With Boltzmann equation in r²SCAN+rVV10, we obtain for the cadmium manganese aluminum sulfide CdMnAl4S8 (P-4) a r2SCAN BTE coherent share of κ_lat at 300 K of 2.00 % and a mean ratio of phonon line width to phonon frequency at 300 K (DFT-BTE, r2SCAN) of 1.00 %.
Calculations on Ga11O15N (P1) with Boltzmann equation in r²SCAN yield a r2SCAN BTE coherent share of κ_lat at 300 K of 4.61 %, a ratio of maximum to minimum directional lattice thermal conductivity at 300 K from the Boltzmann transport equation with the r2SCAN functional of 1.22, a lowest directional κL at 300 K (r2SCAN, phonon BTE) of 11.77 W/(m·K), a mean ratio of phonon line width to phonon frequency at 300 K (DFT-BTE, r2SCAN) of 1.68 % and an isotropic average of the lattice thermal conductivity at 300 K at the r2SCAN level of 13.0 W/(m·K).
With Boltzmann equation in r²SCAN, we obtain for Cu2B2Se3S (C2) a r2SCAN BTE coherent share of κ_lat at 300 K of 2.00 %, a ratio of maximum to minimum directional lattice thermal conductivity at 300 K from the Boltzmann transport equation with the r2SCAN functional of 1.12, a r2SCAN phonon thermal conductivity κph in the direction of poorest heat conduction at 300 K of 6.70 W/(m·K), a mean ratio of phonon line width to phonon frequency at 300 K (DFT-BTE, r2SCAN) of 1.69 % and a mean κ_lat at T = 300 K obtained by solving the phonon Boltzmann equation with r2SCAN force constants of 7.03 W/(m·K).
With Boltzmann equation in r²SCAN, we obtain for FeSi-type ruthenium monosilicide (P213) a r2SCAN BTE coherent share of κ_lat at 300 K of 1.04 %, a ratio of maximum to minimum directional lattice thermal conductivity at 300 K from the Boltzmann transport equation with the r2SCAN functional of 1.00, a lowest directional κL at 300 K (r2SCAN, phonon BTE) of 15.94 W/(m·K), a mean ratio of phonon line width to phonon frequency at 300 K (DFT-BTE, r2SCAN) of 0.66 % and an isotropic average of the lattice thermal conductivity at 300 K at the r2SCAN level of 15.9 W/(m·K).
With Boltzmann equation in r²SCAN+rVV10, we obtain for the potassium zinc selenide K2ZnSe2 (Ibam) a r2SCAN BTE coherent share of κ_lat at 300 K of 9.56 %, a ratio of maximum to minimum directional lattice thermal conductivity at 300 K from the Boltzmann transport equation with the r2SCAN functional of 1.94, a lowest directional κL at 300 K (r2SCAN, phonon BTE) of 1.00 W/(m·K), a mean ratio of phonon line width to phonon frequency at 300 K (DFT-BTE, r2SCAN) of 2.91 % and a mean κ_lat at T = 300 K obtained by solving the phonon Boltzmann equation with r2SCAN force constants of 1.40 W/(m·K).
With Boltzmann equation in r²SCAN, we obtain for ZnAlAsS (R3m) a r2SCAN BTE coherent share of κ_lat at 300 K of 1.00 %, a ratio of maximum to minimum directional lattice thermal conductivity at 300 K from the Boltzmann transport equation with the r2SCAN functional of 1.00, a r2SCAN phonon thermal conductivity κph in the direction of poorest heat conduction at 300 K of 17.5 W/(m·K), a mean ratio of phonon line width to phonon frequency at 300 K (DFT-BTE, r2SCAN) of 1.00 % and a mean κ_lat at T = 300 K obtained by solving the phonon Boltzmann equation with r2SCAN force constants of 17.55 W/(m·K).
With Boltzmann equation in r²SCAN+rVV10, we obtain for LiAlTe2 (lithium aluminum telluride) (I-42d) a r2SCAN BTE coherent share of κ_lat at 300 K of 1.52 %, a r2SCAN+rVV10 anisotropy ratio (max/min) of the lattice thermal conductivity at 300 K of 1.35, a lowest directional κL at 300 K (r2SCAN+vdW) of 5.61 W/(m·K), a mean fractional phonon linewidth ⟨Γ/ω⟩ at T = 300 K from vdW-corrected r²SCAN of 1.0 % and a mean κ_lat at T = 300 K obtained by solving the phonon Boltzmann equation with r2SCAN force constants of 6.26 W/(m·K).
With Boltzmann equation in r²SCAN, we obtain for BaAs2O6 (C2/c) a r2SCAN BTE coherent share of κ_lat at 300 K of 6.38 %, a ratio of maximum to minimum directional lattice thermal conductivity at 300 K from the Boltzmann transport equation with the r2SCAN functional of 2.17, a r2SCAN phonon thermal conductivity κph in the direction of poorest heat conduction at 300 K of 2.79 W/(m·K), a mean ratio of phonon line width to phonon frequency at 300 K (DFT-BTE, r2SCAN) of 1.48 % and a mean κ_lat at T = 300 K obtained by solving the phonon Boltzmann equation with r2SCAN force constants of 3.97 W/(m·K).
Calculations on the lanthanum niobium oxide LaNb3O9 (P21/m) with Boltzmann equation in r²SCAN yield a r2SCAN BTE coherent share of κ_lat at 300 K of 27.60 %, a κL,max/κL,min (r2SCAN, 300 K) of 1.65, a r2SCAN phonon thermal conductivity κph in the direction of poorest heat conduction at 300 K of 1.25 W/(m·K), a r2SCAN average phonon linewidth-to-frequency ratio at 300 K of 3.9 % and a mean κ_lat at T = 300 K obtained by solving the phonon Boltzmann equation with r2SCAN force constants of 1.62 W/(m·K).
Calculations on the calcium tin oxide Ca3Sn2O7 (Cmc21) with Boltzmann equation in r²SCAN yield a r2SCAN BTE coherent share of κ_lat at 300 K of 13.46 %, a ratio of maximum to minimum directional lattice thermal conductivity at 300 K from the Boltzmann transport equation with the r2SCAN functional of 1.29, a lowest directional κL at 300 K (r2SCAN, phonon BTE) of 4.11 W/(m·K), a mean ratio of phonon line width to phonon frequency at 300 K (DFT-BTE, r2SCAN) of 1.99 % and a mean κ_lat at T = 300 K obtained by solving the phonon Boltzmann equation with r2SCAN force constants of 4.76 W/(m·K).
Calculations on Zn3TeSe2 (Cc) with Boltzmann equation in r²SCAN yield a r2SCAN BTE coherent share of κ_lat at 300 K of 1.75 %, a ratio of maximum to minimum directional lattice thermal conductivity at 300 K from the Boltzmann transport equation with the r2SCAN functional of 1.14, a lowest directional κL at 300 K (r2SCAN, phonon BTE) of 10.04 W/(m·K), a mean ratio of phonon line width to phonon frequency at 300 K (DFT-BTE, r2SCAN) of 0.95 % and a mean κ_lat at T = 300 K obtained by solving the phonon Boltzmann equation with r2SCAN force constants of 10.82 W/(m·K).
With Boltzmann equation in r²SCAN, we obtain for Hf2(CN2)N2 (P-3m1) a r2SCAN BTE coherent share of κ_lat at 300 K of 5.78 %, a ratio of maximum to minimum directional lattice thermal conductivity at 300 K from the Boltzmann transport equation with the r2SCAN functional of 1.18, a lowest directional κL at 300 K (r2SCAN, phonon BTE) of 3.21 W/(m·K), a mean ratio of phonon line width to phonon frequency at 300 K (DFT-BTE, r2SCAN) of 3.70 % and an isotropic average of the lattice thermal conductivity at 300 K at the r2SCAN level of 3.59 W/(m·K).